DFT results

| Formula | Space group | System | Theory | Remark | Result |
|---|---|---|---|---|---|
| IrPd₃Al₄ | P4/mmm, #123 | - | DFT (r2SCAN) | - | phonon-limited basal-plane resistivity at 300 K 10.90 μΩ cm; c-axis electron-phonon resistivity at 300 K 11.66 μΩ cm; electron-phonon coupling parameter 0.425; average distance an electron travels between collisions at 300 K 14.13 nm |
| MnFe₇N₂ | I4/mmm, #139 | - | hybrid DFT (HSE06) | not the ground state | net spin moment 2.35 μ_B/atom |
| AlSnTe₃ | P3̄1m, #162 | on the lattice of AlGeTe3 | hybrid DFT (HSE06) | - | calculated E_g^dir 1.092 eV |
| BaCd₂N₂ | P3̄m1, #164 | - | DFT-LDA | - | mean atomic volume 17.0 A^3/atom |
| CrNi₅ | Cmmm, #65 | - | r2SCAN+rVV10 | - | net spin moment 0.83 μ_B/atom |
| Pt (platinum) | P6₃/mmc, #194 | - | PET-OMAD-S (machine-learned potential) | - | total energy with respect to the face-centered cubic phase 32.38 meV/atom |
| CaAu2Si2 | I4/mmm | - | hybrid DFT (HSE06) | - | frequency of the lowest Γ-point optical mode (negative values denote imaginary frequencies) 46.43 cm-1 |
| MoCr₂Al | Fm3̄m, #225 | - | DFT (PBEsol) | - | elastic stiffness constant C12 143.1 GPa; elastic stiffness constant C44 115.7 GPa; maximum site-projected spin moment 1.630 μB; Poisson's ratio ν_H in the Hill approximation 0.282; polycrystalline longitudinal sound velocity 6.848 km/s; polycrystalline transverse sound velocity 3.774 km/s |